{"formula": "magnesium-doped HfO₂ in the polar Pca2_1 phase, Mg on 6.25% of cation sites with compensating V_O on 3.12% of O sites", "case": "clamped to the polar phase's (111) plane at 0% biaxial strain, in its own lowest orientation, one quasi-random Hf30Mg2O62 cell", "xc": "DFT-PBEsol", "remark": "not checked against measurements", "shortest axis of the pseudocubic unit cell [Å]": 5.028, "intermediate-length cell edge in the pseudocubic setting [Å]": 5.046, "longest edge of the pseudocubic cell [Å]": 5.214}
{"formula": "Ce:Hf₀.₅Zr₀.₅O₂ in the antipolar Pbca phase, 6.25 cation% Ce", "case": "clamped to the polar phase's (001) plane at +3% biaxial strain, in its own lowest orientation, one quasi-random Hf15Zr15Ce2O64 cell", "xc": "DFT-r2SCAN", "remark": "not checked against measurements", "shortest axis of the pseudocubic unit cell [Å]": 4.933, "intermediate-length cell edge in the pseudocubic setting [Å]": 5.231, "longest edge of the pseudocubic cell [Å]": 5.445}
{"formula": "vacancy-compensated P21/c HfO₂ with 12.5 cation% La and 3.12% of the O sites empty (dopants filling adjacent cation layers in sequence, layer normal along c of the polar phase)", "case": "stress-free, Hf28La4O62 cell", "xc": "DFT-r2SCAN", "remark": "not checked against measurements", "shortest axis of the pseudocubic unit cell [Å]": 5.168, "intermediate-length cell edge in the pseudocubic setting [Å]": 5.237, "longest edge of the pseudocubic cell [Å]": 5.358}
{"formula": "Al/P co-doped tetragonal HfO₂ (P42/nmc) with 3.12% Al and 3.12% P on the cation sites", "case": "stress-free, one quasi-random Hf30AlPO64 cell", "xc": "DFT-PBEsol", "remark": "not checked against measurements; the tetragonal cell is distorted, and is tetragonal only on average", "shortest axis of the pseudocubic unit cell [Å]": 5.041, "intermediate-length cell edge in the pseudocubic setting [Å]": 5.041, "longest edge of the pseudocubic cell [Å]": 5.169}
{"formula": "orthorhombic antipolar HfO₂ (space group No. 61, Pbca) containing lutetium on 6.25% of its cation sites and charge-balancing oxygen vacancies on 1.56% of its O sites", "case": "clamped to the polar phase's (111) plane at 0% biaxial strain, in its own lowest orientation, one quasi-random Hf30Lu2O63 cell", "xc": "DFT-PBEsol", "remark": "not checked against measurements", "shortest axis of the pseudocubic unit cell [Å]": 5.007, "intermediate-length cell edge in the pseudocubic setting [Å]": 5.074, "longest edge of the pseudocubic cell [Å]": 5.226}
{"formula": "tetragonal P42/nmc ZrO₂ co-doped with V on 3.12% of cation sites and N on 1.56% of anion sites", "case": "stress-free, one quasi-random Zr31VO63N cell", "xc": "DFT-PBEsol", "remark": "not checked against measurements", "shortest axis of the pseudocubic unit cell [Å]": 5.067, "intermediate-length cell edge in the pseudocubic setting [Å]": 5.067, "longest edge of the pseudocubic cell [Å]": 5.175}
{"formula": "monoclinic P21/c ZrO₂ doped with 6.25% Sn on the cation sites", "case": "clamped to the polar phase's (111) plane at 0% biaxial strain, in its own lowest orientation, one quasi-random Zr30Sn2O64 cell", "xc": "DFT-PBEsol", "remark": "not checked against measurements; the monoclinic phase is strongly distorted", "shortest axis of the pseudocubic unit cell [Å]": 5.080, "intermediate-length cell edge in the pseudocubic setting [Å]": 5.185, "longest edge of the pseudocubic cell [Å]": 5.404}
{"formula": "P42/nmc tetragonal Hf₀.₇₅Zr₀.₂₅O₂, Y on 12.5% of cation sites, compensating O vacancies on 3.12% of O sites", "case": "stress-free, one quasi-random Hf21Zr7Y4O62 cell", "xc": "DFT (LDA)", "shortest axis of the pseudocubic unit cell [Å]": 5.051, "intermediate-length cell edge in the pseudocubic setting [Å]": 5.052, "longest edge of the pseudocubic cell [Å]": 5.069}
{"formula": "C-doped tetragonal (P42/nmc) ZrO₂ with C on 1.56% of anion sites and charge-compensating O vacancies on 1.56% of O sites", "case": "stress-free, Zr32CO62 cell", "xc": "r2SCAN+rVV10", "remark": "not checked against measurements", "shortest axis of the pseudocubic unit cell [Å]": 5.092, "intermediate-length cell edge in the pseudocubic setting [Å]": 5.092, "longest edge of the pseudocubic cell [Å]": 5.178}
{"formula": "nonpolar orthorhombic Pbcn polymorph of Hf₀.₇₅Zr₀.₂₅O₂ at an Al cation fraction of 6.25% and a compensating O-vacancy site fraction of 1.56%", "case": "stress-free, one quasi-random Hf23Zr7Al2O63 cell", "xc": "DFT-r2SCAN", "remark": "not checked against measurements", "shortest axis of the pseudocubic unit cell [Å]": 4.911, "intermediate-length cell edge in the pseudocubic setting [Å]": 5.190, "longest edge of the pseudocubic cell [Å]": 5.683}
{"formula": "cation-anion co-doped Hf₀.₅Zr₀.₅O₂ (Al on 6.25% of metal sites, Cl on 3.12% of anion sites) in the antipolar orthorhombic Pbca phase", "case": "stress-free, one quasi-random Hf15Zr15Al2O62Cl2 cell", "xc": "DFT-PBEsol", "remark": "not checked against measurements", "shortest axis of the pseudocubic unit cell [Å]": 5.003, "intermediate-length cell edge in the pseudocubic setting [Å]": 5.076, "longest edge of the pseudocubic cell [Å]": 5.257}
{"formula": "orthorhombic antipolar ZrO₂ (space group No. 61, Pbca) containing beryllium on 3.12% of its cation sites and charge-balancing oxygen vacancies on 1.56% of its O sites", "case": "clamped to the polar phase's (001) plane at 0% biaxial strain, in its own lowest orientation, one quasi-random Zr31BeO63 cell", "xc": "DFT-PBEsol", "remark": "not checked against measurements", "shortest axis of the pseudocubic unit cell [Å]": 5.015, "intermediate-length cell edge in the pseudocubic setting [Å]": 5.069, "longest edge of the pseudocubic cell [Å]": 5.253}
{"formula": "tetragonal P42/nmc HfO₂ co-doped with La on 6.25% of cation sites and H on 3.12% of anion sites", "case": "stress-free, one quasi-random Hf30La2O62H2 cell", "xc": "r2SCAN+rVV10", "remark": "not checked against measurements; the tetragonal cell is distorted, and is tetragonal only on average", "shortest axis of the pseudocubic unit cell [Å]": 5.084, "intermediate-length cell edge in the pseudocubic setting [Å]": 5.104, "longest edge of the pseudocubic cell [Å]": 5.184}
{"formula": "t-ZrO₂ (P42/nmc) co-doped on the anion sublattice with 3.12% N and 3.12% Cl", "case": "stress-free, Zr32O60N2Cl2 cell", "xc": "DFT-PBEsol", "remark": "not checked against measurements; the tetragonal cell is distorted, and is tetragonal only on average", "shortest axis of the pseudocubic unit cell [Å]": 5.115, "intermediate-length cell edge in the pseudocubic setting [Å]": 5.128, "longest edge of the pseudocubic cell [Å]": 5.254}
{"formula": "monoclinic (P21/c) Hf0.5Zr0.5O2 with N on 3.12% of the anion sites and compensating vacancies on 1.56% of the O sites", "case": "clamped to the polar phase's (111) plane at -2% biaxial strain, in its own lowest orientation, one quasi-random Hf16Zr16O61N2 cell", "xc": "r2SCAN+rVV10", "remark": "not checked against measurements; the monoclinic phase is strongly distorted", "shortest axis of the pseudocubic unit cell [Å]": 5.053, "intermediate-length cell edge in the pseudocubic setting [Å]": 5.157, "longest edge of the pseudocubic cell [Å]": 5.344}
{"formula": "oxygen-deficient ferroelectric o-phase Hf₀.₅Zr₀.₅O₂ (Pca2_1), uncompensated, O-site vacancy fraction 3.12%", "case": "clamped to the polar phase's (111) plane at 0% biaxial strain, in its own lowest orientation, one quasi-random Hf16Zr16O62 cell", "xc": "DFT-PBEsol", "remark": "not checked against measurements", "shortest axis of the pseudocubic unit cell [Å]": 5.034, "intermediate-length cell edge in the pseudocubic setting [Å]": 5.039, "longest edge of the pseudocubic cell [Å]": 5.239}